When ordered In0.25Ga0.5Al0.25Sb (No. 82) is calculated with r2SCAN, the hole effective mass (harmonic mean over directions) is 0.094 m_0, the G_VRH is 30.57 GPa, the Hill-averaged Young's modulus is 76.57 GPa, the elastic stiffness coefficient c11 is 80.81 GPa and the elastic stiffness coefficient c12 is 37.20 GPa.
We ran rVV10 on indium(II) selenide (InSe) (No. 12) ((100) plane strained biaxially by -1%) (remark: doubtful: it relaxed to a cell whose proportions differ from the given one's by over 8%) and found that its average volume per atom is 27.5 A^3/atom.
We ran vdW-DF-cx on Ba2CaTe3 (No. 164) and found that its elastic stiffness coefficient c13 is 25.73 GPa, its elastic stiffness coefficient c33 is 51.45 GPa, its elastic stiffness coefficient c44 is 29.05 GPa, its isotropic Poisson ratio (VRH) is 0.253, its polycrystalline longitudinal sound velocity is 3.463 km/s and its S-wave velocity of the polycrystalline material is 1.993 km/s.
We ran HSE06 on TaAl8 (No. 139) and found that its average volume per atom is 16.2 A^3/atom.
When ordered CaSb1.5As0.5P (No. 1) is calculated with PET-OMat-S (machine-learned potential), the bulk modulus B is 38 GPa.
When Ba2PdNiSb2 (No. 187) is calculated with HSE06, the average volume per atom is 29.2 A^3/atom.
When Ta2Nb2Ni5 (Immm) (on the lattice of Ta2Nb2Ir5) is calculated with r2SCAN, the average nearest-neighbor distance is 2.662 angstrom and the mean distance d_avg of the 12 nearest atoms from the Ni site is 2.790 angstrom.
We ran PBEsol on Mg2PbCl6 (No. 162) ((0001) plane strained biaxially by -1.5%) and found that its conduction-band effective mass is 0.82 m_0.
We ran r2SCAN on ordered SrAl0.5Ga0.5SnH (No. 156) and found that its hole effective mass (harmonic mean over directions) is 0.134 m_0.
We ran MACE-MPA-0 (machine-learned potential) on Sr2CaZr3O9 (No. 6) and found that its G_VRH is 79.65 GPa, its Hill-averaged Young's modulus is 202.4 GPa, its isotropic Poisson ratio (VRH) is 0.271, its polycrystalline longitudinal sound velocity is 7.125 km/s, its S-wave velocity of the polycrystalline material is 3.996 km/s and its θD^el is 548.7 K.
When Ca2ZrO2Se2 (No. 139) is calculated with PBEsol, the calculated band-gap energy is 1.78 eV.
We ran EAM (force field) on WMo3 (P2/m) and found that its lowest Γ-point phonon frequency excluding acoustic modes (imaginary reported as negative) is 144.5 cm^-1.